Calculations on VNbCN(11-20) [P3m1, no. 156] (8.7 Å thin film) with DFT (PBEsol) yield an avg. NN distance r_NN of 2.020 Å, a slab thickness between the outermost nuclei of 7.226 Å and a shortest interatomic distance of 1.877 Å.
With vdW-DF-C09, we obtain for LuGaB4 [Cmmm] (remark: doubtful) a mean density of states in a window of roughly ±0.4 eV centred on E_F of 0.126 states/eV per atom.
Calculations on TiTa2W3(100) [P2/m, no. 10] (5.6 Å thin film) with DFT (r2SCAN) yield a mean density of states in a window of roughly ±0.2 eV centred on E_F of 1.169 states/eV per atom.
Calculations on MoN(110) [I4/mmm, no. 139] (8.0 Å thin film) with DFT (PBEsol) (remark: doubtful: it includes the strain energy of another functional's geometry) yield a specific surface energy of 1.95 J m⁻².
Calculations on a two-dimensional (2D) nanosheet of BiSb3Se2Te4 [Cm, no. 8] (1 ML) with revPBE+D3(BJ) yield a theoretical minimum vertical band gap of 1.054 eV.
Calculations on a substitutional F dopant in a sheet of C (1/32 substitution) with DFT (PBEsol) yield a unit-cell edge length a of 2.458 Å, a thickness excluding van der Waals radii of 1.995 Å, a mean dopant–neighbour distance over the 3 closest atoms of 2.025 Å and a change in the in-plane area per atom of -2.202 %.
Calculations on neutral interstitial N in LiSrN [P4_2/mmc, no. 131] (relative to the pure elements, supercell of 24 atoms) with DFT (PBE) yield a defect formation enthalpy ΔH_f of 0.72 eV.
Calculations on Se substituting for Cl in a sheet of AlCl3 (+1% in-plane biaxial strain, 16.7% Se doping) with DFT (PBEsol) (remark: doubtful) yield a conduction band minimum below the vacuum level of 6.27 eV.
With DFT (PBEsol), we obtain for hexagonal MoP(11-20) (11.3 Å thin film) an electron work function of 4.66 eV.
With DFT (PBE), we obtain for Sc4AlInN6 [Cm, no. 8] a conduction-band effective mass of 0.40 m_0.
With HSE06@PBE, we obtain for InGa2P2As(100) [Imm2, no. 44] (6.1 Å thin film) a theoretical minimum vertical band gap of 1.597 eV.
Calculations on a two-dimensional (2D) nanosheet of Sn6MgZnO8 with HSE06@PBE (remark: doubtful) yield a conduction band minimum below the vacuum level of 2.00 eV.